r2SCAN+rVV10 gives rutile-phase TiO$_{2}$ containing 1 In in place of Ti and 1 F in place of O per 16 formula units (lowest-energy configuration found, relaxed to zero stress, space group Cm, parent rutile axes with a ≤ b) (remark: this method missed its lab check; functionals disagree on how polar it is; the cell is polar, so this may be a frozen ferroelectric's response; undoped rutile TiO2 comes out much too soft) a soft-mode frequency ω$_{s}$ in the a direction of 63 cm^-1, a soft-mode wavenumber along b of 63 cm^-1, a soft-mode frequency (E ∥ c) of 44 cm^-1, a soft-mode fraction of the ionic dielectric tensor component ε$_{ion}$,aa of 0.15, a proportion of the ionic dielectric response along b arising from the soft phonon of 0.15 and a soft-mode fraction of the ionic dielectric constant along c of 0.60.

r2SCAN on r2SCAN+rVV10 geometries predicts that the adsorbed product of the step B2H6 → H* + B2H5* (B2H6 dissociates at its B-H bond) on pristine TiN (100) facet (adsorption density 0.86 nm⁻²) (remark: the product may have lower forms) has a work function after adsorption of 3.71 eV.

r2SCAN+rVV10 gives the Mo(110)/w-Al$_{0.67}$Sc$_{0.33}$N(0001)/Mo(110) capacitor in short circuit (8 cation planes thick, ordered alloy with zigzag chains of the rarer cation, bcc Mo strained to fit the film, abrupt single-domain model, with Ta in place of the metal of the electrode's first plane at its top interface, polarized toward the top interface, planes counted from the interface that the polarization points away from) (remark: not checked against measurements) a mean Bader charge per cation in cation plane 1 of 2.18 e, a mean Bader charge per cation in cation plane 2 of 2.23 e, a mean Bader charge per cation in cation plane 3 of 2.23 e, a mean Bader charge per cation in cation plane 4 of 2.23 e, a mean Bader charge per cation in cation plane 5 of 2.23 e and a mean Bader charge per cation in cation plane 6 of 2.22 e.

DD-PBE0 on HSE06 geometries predicts that technetium incorporated on the gallium sublattice in monoclinic Ga2O3 (charge +1, spin 3/2, on the Ga site with 6 O at a mean 2.00 Å, about Cs symmetry, nucleus: Ga with 4 O at 1.82 to 1.89 Å, 3.36 Å from the atom with the most spin) (remark: the isotropic part lacks core polarization) has a gallium-69 contact hyperfine constant of 12.1 MHz and a dipolar hyperfine coupling T(⁶⁹Ga) (A∥ = A$_{iso}$ + 2T) of 1.05 MHz.

HSE06 (relaxed in HSE06) predicts that F_O in amorphous In-Ga-Zn-O (In:Ga:Zn = 3:2:1) (first shell of the O site before the defect is introduced: Ga at 1.82 Å, Zn at 1.88 Å, In at 2.14 Å) (remark: a learned potential made the glass; not checked against measurements; one site in one model) has a Fermi level, counted upwards from the conduction band minimum, at which the ion takes two electrons and parts into a neutral O vacancy and a distant ion (charge +1) of 0.49 eV.

r2SCAN meta-GGA predicts that an extra Ir atom in amorphous Nb2O5 (charge +3, mean over cells) (remark: a learned potential made the glass) has a Bader atomic charge of Ir at the migration starting point of 1.52 e, a total magnetic moment in the initial state of migration of 0.0 μB, a distance from Ir to its nearest atom at the start of migration of 1.99 Å and a host strain energy at the start of the migration path of 3.57 eV.

r2SCAN+rVV10 gives the reaction Hf-N-H* + TaCl5 → Hf-N-TaCl4* + HCl (next cycle's ligand exchange; following N-H* + HfCl4 → N-HfCl3* + HCl and then N-HfCl3* + NH3 → N-HfCl2(NH2)* + HCl and then N-HfCl2(NH2)* + NH3 → N-HfCl(NH2)2* + HCl and then N-HfCl(NH2)2* + NH3 → N-Hf(NH2)3* + HCl; the grafted Hf is bonded to one N and two NH2 of the surface) on β-Si$_{3}$N$_{4}$(0001) bearing 6.0 NH$_{2}$ groups and 6.0 NH groups per nm² (1.50 nm² slab cell) (remark: this method missed its lab check on barriers; a higher saddle may lie on the way; other bonds change too; the path ends above the lowest product, and the step's own rise may be far lower) an overall energy barrier including desorption (largest rise from any state to a later one) of 1.80 eV.

r2SCAN meta-GGA gives a H$_{\mathrm{i}}$ center in magnesium zinc selenide MgZn$_{3}$Se$_{4}$ (space group P$\bar{4}$3m) (alloy with ordered site occupancies) a Bader charge of the H atom in charge state +1 of -0.09 e and a Bader charge of the H atom in charge state -1 of -0.60 e.

PBEsol on rescaled r2SCAN geometries gives interstitial He diffusion in intermetallic OsAl (space group Pm$\bar{3}$m) (remark: not checked against measurements) a migration barrier for 3D diffusion without ZPE correction of 0.54 eV and a 3D diffusion barrier with r2SCAN zero-point correction of 0.54 eV.

LAK on r2SCAN geometries predicts that a Ga atom (neighbours O at 1.83, 1.85, 1.86 and 1.98 Å; nearest metal Zn at 3.01 Å; 3.7 Å from the defect) at interstitial H (charge +1; as a hydroxyl; nearest metals Ga at 2.4 Å, Zn at 2.4 Å, Ga at 3.0 Å, Zn at 3.1 Å and Zn at 3.5 Å) in a-GaZnO (Ga:Zn = 1:1) (remark: such values missed their lab check; a learned potential made the glass) has a gallium-71 quadrupolar coupling C_Q of 22.5 MHz and a η$_{Q}$ of 0.65.

DD-PBE0 on HSE06 geometries predicts that a nearest-neighbor La$_{\mathrm{Zr}}$–Cl$_{\mathrm{O}}$ pair in monoclinic ZrO$_{2}$ (charge +1, spin 1/2, on the O site with 3 Zr at a mean 2.09 Å, about C1 symmetry, nucleus: Zr with 6 O at 2.04 to 2.23 Å and 1 Cl at 2.60 Å, 4.94 Å from the atom with the most spin) (remark: this charge is never the stable one) has a quadrupole interaction constant eQV_zz/h for zirconium-91 of -45.6 MHz and an atomic spin population (Voronoi partitioning) of 0.016 electrons.

PBE0-D3(BJ)/SMD//B3LYP-D4 predicts that the aqueous cleavage of the Nb-O bond of NbO(OH)2-ONbO(OH)2 (a cluster model of Nb2O5) by OH⁻ (3 further explicit waters, etchant at 1 mol/L, hydrolysis) (remark: this method missed its lab check; rough, as its top isn't a saddle; the metal has fewer neighbors than in many solids, so may react far more easily than its film; the metal may hold too few waters; ωB97M-V's barriers on metals are below measured ones; forms with a further bridge, which can be much lower, were left out) has a Gibbs energy of activation at 25 °C taken as the largest increase from the reactants or any preceding minimum of 31.4 kJ mol⁻¹ and a log10 k (Eyring, per bond, k in s⁻¹, 25 °C, 1 M etchant) of 7.3.